{"formula": "Sr₅Al₆", "sg": "P6̄m2, No. 187", "xc": "r2SCAN", "magnetic moment [μ_B/atom]": 0.0}